[PBEsol ΔSCF on r²SCAN+rVV10 geometries] surface-hydroxylated m-HfO2(-111) (2.3 OH_t and 2.3 OH_br per nm²), C atom (bonded to 3 H and C; one of 2 alike) of intact adsorbed tricarbonyl(2,3-dimethylbutadiene)ruthenium, areal coverage of 0.76 per square nanometer (remark: its lab check passed, but had no case like this): core-level C 1s binding energy (from the vacuum level of the adsorbate-free surface, calibrated to one measured line) = 290.21 eV
[r²SCAN ΔSCF on r²SCAN+rVV10 geometries] α-cristobalite SiO2(101) surface with 4.9 single silanol groups per nm², C atom (in C4H10Al; bonded to 2 H, C and Al; C-C 1.54 Å, C-Al 1.96 Å) of the adsorbed product of the step O-H* + AlEt3 → O-AlEt2* + C2H6, areal coverage of 0.61 per square nanometer (remark: its lab check passed, but had no case like this; the product may have lower forms): core-level C 1s binding energy (from the vacuum level of the adsorbate-free surface, calibrated to one measured line) = 288.60 eV
[PBEsol ΔSCF on r²SCAN+rVV10 geometries] Ru(0001) with one hcp-bound O atom per four top-layer Ru atoms (2×2 periodicity), C atom (bonded to O, and to Ru of the surface) of intact adsorbed CO, areal coverage of 0.99 per square nanometer: core-level C 1s binding energy (from the Fermi level, calibrated to one measured line) = 285.64 eV
[PBEsol ΔSCF on r²SCAN+rVV10 geometries] pristine α-Al2O3(0001), C atom (bonded to 3 H and N; one of 4 alike) of intact adsorbed SiMe2(NMe2)2, areal coverage of 0.73 per square nanometer (remark: its lab check passed, but had no case like this; at best metastable, as a reacted form is lower): core-level C 1s binding energy (from the vacuum level of the adsorbate-free surface, calibrated to one measured line) = 291.35 eV